{"formula": "monoclinic La2AlGe", "sg": "C2", "xc": "TM", "density of states within about 0.4 eV of the Fermi energy [states/eV per atom]": 0.883}
{"formula": "tetragonal La2W4SiGe3C2", "sg": "I4mm", "case": "-0.8% axial strain in the [110] direction", "xc": "r²SCAN", "density of states within about 0.4 eV of the Fermi energy [states/eV per atom]": 0.405, "strain energy per atom [meV atom⁻¹]": 1.342, "applied uniaxial stress (σ > 0 for tension) [GPa]": -3.112}
{"formula": "monoclinic SrSnP", "sg": "P21/m", "xc": "vdW-DF2", "remark": "doubtful", "density of states within about 0.4 eV of the Fermi energy [states/eV per atom]": 0.403}
{"formula": "NiPt4", "sg": "C2/m", "xc": "r²SCAN", "density of states within about 0.4 eV of the Fermi energy [states/eV per atom]": 0.984, "spin polarization around the Fermi energy [%]": -5.37, "maximum zone-centre vibrational frequency of the computational cell [cm^-1]": 257.8, "maximum local spin moment [μ_B]": 1.110}